First-principles data

compound, symmetry, theory, remark, bulk modulus B0 [GPa]
Mn₅Fe₂Ni₃, "P4/mmm, tetragonal", r²SCAN, doubtful: it relaxed to a cell whose proportions differ from the given one's by over 8%, 140
La₃YSb₃Bi, "Immm, orthorhombic", MACE-MPA-0 (machine-learned potential), -, 49
BaSr₃Bi₂S, "I4mm, tetragonal", PET-OMat-S (machine-learned potential), -, 30
In5Ga2N7, I-4m2, GFN1-xTB (tight binding), -, 83
VNi₈, "I4/mmm, tetragonal", MACE-MPA-0 (machine-learned potential), -, 212
Ca4Po3Te, Pm-3m, PET-MAD-S 1.6 (machine-learned potential), -, 39
ZrSiS4, P2/m, rVV10, -, 40
Zr₅ScSn₂, "I4/mmm, tetragonal", r²SCAN, -, 99
Sc₂IrCoGa₄, "Amm2, orthorhombic", PET-OMat-S (machine-learned potential), -, 111
SrPb₅Te₆, "P3̄1m, trigonal", r²SCAN, -, 40
Cs₂AgCuBr₆, "I4/mmm, tetragonal", PBEsol, -, 16
Mg₂Pd₄Sn₃, "C2/m, monoclinic", SevenNet-l3i5 (machine-learned potential), -, 100
SiSbSe₃, "R3̄, rhombohedral", r2SCAN+D3(BJ), -, 29
MgCd2Y3Au2Ag, Amm2, PBEsol, -, 82
ScRhPtSn, "I4̄m2, tetragonal", PBEsol, -, 172
Fe₂CoNi, "Pmmm, orthorhombic", EAM (force field), -, 140
YAl₂InN₄, "C2/m, monoclinic", SevenNet-0 (machine-learned potential), -, 192
La₈Si₇Ge, "Cm, monoclinic", PET-MAD-S 1.6 (machine-learned potential), -, 59
silver antimony sulfide (AgSbS₂), "P2/c, monoclinic", PET-OMAD-S (machine-learned potential), -, 50
Rb₂PdH₄, "I4/mmm, tetragonal", PBEsol, -, 14
Mo₃Cu, "Pm3̄n, cubic", PBEsol, -, 259
TiIrPdCu, "F4̄3m, cubic", SevenNet-l3i5 (machine-learned potential), -, 180
MoW3Ru10Cu2, Imm2, PBEsol, -, 317
RaS₂, "C2/c, monoclinic", PBEsol, -, 36